O-Ru(cymene)(chd·H)*-decorated amorphous HfO2 (6.7 OH per nm²), made by O-H* + Ru(cymene)(chd) → O-Ru(cymene)(chd·H)*, H2 adsorbed, 1.19 nm² supercell, gas pressure 10 Pa | transition-state theory on r2SCAN+rVV10 (remark: not checked against measurements; one patch of a glass that a learned potential made) | lg θeq for molecular adsorption at 250 °C, with no reactions considered: -7.9
W(110) (clean surface), tetrakis(dimethylamido)hafnium adsorbed on a full inhibitor layer of octylphosphonic acid (bound by OctPO3H2 → PC8H18O3* + ½ H2; 5.4 per nm²), surface cell area 1.48 nm² | transition-state theory on optB88-vdW//r2SCAN+rVV10 (remark: not checked against measurements; with estimated vibrations) | log10 k_des (k_des in s⁻¹) for desorption of the intact molecule at 150 °C: 10.5 | log10 k_des (k_des in s⁻¹) for desorption of the intact molecule at 250 °C: 12.2